{"compound": "NbW4Mo", "space_group": "P3m1", "method": "HISS", "remark": "doubtful", "density of states within about 0.2 eV of the Fermi level [states/eV per atom]": 0.297}
{"compound": "orthorhombic Hf2AlSi2", "space_group": "Immm, #71", "system": "-0.8% biaxial strain in the (010) plane", "method": "r2SCAN+SOC", "density of states within about 0.2 eV of the Fermi level [states/eV per atom]": 0.372, "energy relative to the unstrained cell [meV/atom]": 1.846, "mean in-plane stress, positive in tension [GPa]": -2.236}